BiKSSe in R3m, no. 160 | PBEsol | bulk modulus K 39 GPa
LuRhH6 in R-3m | SevenNet-0 (machine-learned potential) | bulk modulus K 89 GPa
Pb2Zr in Cmcm, no. 63 | PBEsol | bulk modulus K 81 GPa
Co6TaV in Cmmm, no. 65 | PBEsol | bulk modulus K 238 GPa
Fr4AuBr3 in Cmmm | PBEsol | bulk modulus K 12 GPa
C2ClFLa2P4 in Pm, no. 6 | PET-MAD-S 1.6 (machine-learned potential) | bulk modulus K 44 GPa
BaMgSnSe4 in P4/nbm | PET-OMAD-S+D3(BJ) (machine-learned potential) | bulk modulus K 26 GPa
MgNbNiRu in F-43m, no. 216 | SevenNet-l3i5 (machine-learned potential) | bulk modulus K 174 GPa
Al4CuMg in C2/m, no. 12 | PBEsol | bulk modulus K 81 GPa
Cd2MgSe4Zn in R3m, no. 160 | PBEsol | bulk modulus K 53 GPa
O4TeZn in P2/c, no. 13 | PET-OMAD-S (machine-learned potential) | bulk modulus K 134 GPa
HgMg2Zr2 in I4/mmm, no. 139 | HSE12 | bulk modulus K 71 GPa
CuNi2PdSc4 in R-3m, no. 166 | MACE-MPA-0 (machine-learned potential) | bulk modulus K 98 GPa
GaPdSrZn in R3m, no. 160 | PET-OMat-S (machine-learned potential) | bulk modulus K 48 GPa
MgNbZn2 in Fm-3m, no. 225 | PBEsol | bulk modulus K 107 GPa
CuGaY2 in Fm-3m, no. 225 | LDA | bulk modulus K 81 GPa
GaNaO4V in I-4, no. 82 | PBEsol | bulk modulus K 42 GPa
GePt2SiTi2 in R3m, no. 160 | PET-OMAD-S (machine-learned potential) | bulk modulus K 164 GPa
B2FeIrSr in I-4m2, no. 119 | PBEsol | bulk modulus K 95 GPa
MoNiRu2 in P4/mmm, no. 123 | PBEsol | bulk modulus K 304 GPa
LiGaSn2O6 in R3 | PBEsol | bulk modulus K 144 GPa
Hg5S2Te3 in Imm2 | PBEsol | bulk modulus K 46 GPa
Cu2MgRh in I-4m2, no. 119 | PET-OMAD-S (machine-learned potential) | bulk modulus K 136 GPa
TiTaNi2Al4 in Pmm2 | HSE06 | bulk modulus K 144 GPa
CuPdTi6 in Pm-3, no. 200 | PBEsol | bulk modulus K 141 GPa
AsCaCu2Si in I4mm, no. 107 | PBEsol | bulk modulus K 94 GPa
Ag2HgS3SeSn in Cm, no. 8 | BEEF-vdW | bulk modulus K 41 GPa
FeOZr3 in Pm-3m, no. 221 | PET-OMat-S (machine-learned potential) (remark: not the ground state) | bulk modulus K 128 GPa
CsI2Tl in R3m, no. 160 | PBEsol | bulk modulus K 13 GPa
KNa2P in Pmmn, no. 59 | PET-OMAD-S (machine-learned potential) | bulk modulus K 18 GPa
Y2CuTe in R3m | PET-OMat-S (machine-learned potential) | bulk modulus K 58 GPa
ZrVCu in Imma | PBEsol | bulk modulus K 146 GPa